DFT results

additional magnesium atom in the amorphous ZrSiO₄ matrix, charge state q = +2, lowest-energy site per supercell, averaged over supercells by r2SCAN meta-GGA (remark: a learned potential made the glass) → Bader charge of Mg 1.77 e, net spin moment 0.0 μB
α-cristobalite SiO2(101) with 4.9 single silanols per nm², Mg atom (in C7H9MgO3; bonded to C, and to 3 O of the surface) of the adsorbed product of the step O-Mg(EtCp)* + O3 → O-Mg(EtCpO3)* (earlier: Mg(EtCp)2 binds at O-H and loses EtCp as EtCpH), coverage 0.61 per nm² by r²SCAN on r²SCAN+rVV10 geometries (remark: the product may have lower forms) → Bader charge of Mg (ground state) 1.67 e, Bader charge of Mg (with the core hole, counting its charge) 2.15 e, adsorbate's gain of Bader electrons with the core hole (which overstates the charge transfer) 0.21
Ta₅N₆ (tantalum nitride) (P6₃/mcm, no. 193), Mg interstitial by r2SCAN meta-GGA → Bader charge of Mg 1.73 e, magnetic moment of Mg 0 μB, relaxation volume 4.6 Å³, shortest Mg-N distance 2.14 Å
ZrC (zirconium carbide) (Fm3̄m, no. 225), Zr-site Mg by r2SCAN meta-GGA → Bader charge of Mg 1.70 e, magnetic moment of Mg 0 μB, relaxation volume -0.7 Å³, shortest Mg-C distance 2.41 Å
Ta₄N₅ (tantalum nitride) (I4/m, no. 87), Ta-site Mg by r2SCAN meta-GGA → Bader charge of Mg 1.73 e, magnetic moment of Mg 0 μB, relaxation volume -0.3 Å³, shortest Mg-N distance 2.12 Å
MoN (molybdenum nitride) (Pnma, no. 62), Mo-site Mg by r2SCAN meta-GGA → Bader charge of Mg 1.71 e, magnetic moment of Mg 0 μB, relaxation volume -0.8 Å³, shortest Mg-N distance 2.13 Å, shortest Mg-Mo distance 2.76 Å
rutile TiO2 (P42/mnm), Ga on Ti's site next to Mg on Ti's site, charge -3, atom: Mg with 6 O at 2.02 to 2.05 Å, part of the defect by r2SCAN meta-GGA → Bader charge of Mg (ground state) 1.69 e
borosilicate glass with 4 B per 15 Si and one extra Mg atom, charge state q = +2, lowest-energy site per supercell, averaged over supercells by r2SCAN meta-GGA (remark: the glass is a bond-switching model) → Bader charge of Mg 1.79 e, net spin moment 0.0 μB
NbAl₃ intermetallic (I4/mmm, no. 139), Mg diffusion via vacancies, substitutional on the Al site, paired with V_Al by r2SCAN meta-GGA → Bader charge of Mg (at the transition state) 1.54 e, magnetic moment of Mg (at the transition state) 0 μB, relaxation volume (at the transition state) 4.0 Å³, shortest Mg-Al distance (at the transition state) 2.72 Å, shortest Mg-Nb distance (at the transition state) 2.88 Å